DFT results

| compound | space group | system | theory | remark | result |
|---|---|---|---|---|---|
| TiSn$_2$PtSe$_8$ | P1, no. 1 | - | GAM | - | density of electronic states g(E) within roughly 0.4 eV on either side of the Fermi level 0.338 states/eV per atom |
| Ta$_3$W$_3$B$_4$ | Cm, no. 8 | substitutional nitrogen impurity at the boron site (N$_{\mathrm{B}}$) (site 1 of 3), 1 in 12 | r2SCAN+rVV10 | - | density of electronic states g(E) within roughly 0.4 eV on either side of the Fermi level 0.320 states/eV per atom |
| BaPtZn$_3$ | I4mm, no. 107 | - | mBEEF | - | density of electronic states g(E) within roughly 0.4 eV on either side of the Fermi level 0.476 states/eV per atom |
| NiAs-type aluminium arsenide | - | substitutional tantalum impurity at the aluminum site (Ta$_{\mathrm{Al}}$), 1 in 18 | DFT (r2SCAN) | - | density of electronic states g(E) within roughly 0.4 eV on either side of the Fermi level 0.200 states/eV per atom |
| CaHf$_2$Ni$_9$ | C2/m, no. 12 | - | HSE12 | doubtful: the run may have ended in a false, metastable or unconverged electronic or spin state | density of electronic states g(E) within roughly 0.4 eV on either side of the Fermi level 0.353 states/eV per atom; spin polarization P close to the Fermi level -1.51 %; maximum atom-resolved spin moment 0.904 μ_B |
| Co$_4$Sb$_4$TeS$_3$ | P1, no. 1 | - | DFT-PBEsol | doubtful: the average over energy may be far from the value at the Fermi level itself, and can even change the other way | density of electronic states g(E) within roughly 0.4 eV on either side of the Fermi level 0.342 states/eV per atom |
| Mg$_5$ZnIn$_2$ | C2/m, no. 12 | - | DFT (LDA) | - | density of electronic states g(E) within roughly 0.4 eV on either side of the Fermi level 0.375 states/eV per atom |
| MgAgPdZn | Pmmm | - | DFT (LDA) | - | density of electronic states g(E) within roughly 0.4 eV on either side of the Fermi level 0.343 states/eV per atom |
| WC-type molybdenum monocarbide | - | substitutional calcium impurity at the molybdenum site (Ca$_{\mathrm{Mo}}$), 1 in 18 | hybrid DFT (HSE06) | - | density of electronic states g(E) within roughly 0.4 eV on either side of the Fermi level 0.266 states/eV per atom |
| Pd2AuTe6 | P-31m | neutral Te vacancy, 27-atom cell | DFT (r2SCAN) | doubtful: the cells may differ in a second way, such as a distortion that only some of them made, so their differences needn't come from the stated change | density of electronic states g(E) within roughly 0.4 eV on either side of the Fermi level 0.431 states/eV per atom |
| Zr$_3$PdNi$_3$As$_4$ | Pm, no. 6 | neutral palladium-on-nickel antisite (Pd$_{\mathrm{Ni}}$) (11-fold site), 33-atom cell | r2SCAN+rVV10 | - | density of electronic states g(E) within roughly 0.4 eV on either side of the Fermi level 0.336 states/eV per atom |
| TaNb$_2$N$_3$ | P$\bar{3}$m1, no. 164 | - | hybrid DFT (HSE06) | - | density of electronic states g(E) within roughly 0.4 eV on either side of the Fermi level 0.145 states/eV per atom |
| tetragonal yttrium disilicide | - | substitutional tantalum impurity at the yttrium site (Ta$_{\mathrm{Y}}$), 25% Ta | r2SCAN+SOC | - | density of electronic states g(E) within roughly 0.4 eV on either side of the Fermi level 0.345 states/eV per atom |
| IrCo$_2$Ni | I$\bar{4}$m2, no. 119 | - | DFT-PBEsol | - | density of electronic states g(E) within roughly 0.4 eV on either side of the Fermi level 1.484 states/eV per atom; spin polarization P close to the Fermi level -14.51 %; maximum atom-resolved spin moment 1.498 μ_B |
| V$_3$Te$_2$Se$_4$ | Cm, no. 8 | - | rev-vdW-DF2 | - | density of electronic states g(E) within roughly 0.4 eV on either side of the Fermi level 0.611 states/eV per atom; VTe$_2$–VSe$_2$ mixing energy (C2/m endmembers as reference) -3.540 meV per atom |
| GdAu2In | Fm-3m | - | DFT-PBEsol | - | density of electronic states g(E) within roughly 0.4 eV on either side of the Fermi level 0.558 states/eV per atom; spin polarization P close to the Fermi level -33.85 %; maximum atom-resolved spin moment 6.982 μ_B |